Computed values

Crystal	Symmetry	Method	Remark	Mixing energy relative to Ru3ZnSi2 and Ru3ZnGe2 in the P4/mmm structure [meV per atom]
Ru6Zn2SiGe3	I4mm	vdW-DF-cx	doubtful: it includes the strain energy of another functional's geometry	7.930
Ru3ZnSiGe	I4/mmm, tetragonal	GGA-PBEsol	doubtful: the cell and its end members may not have kept one structure	12.79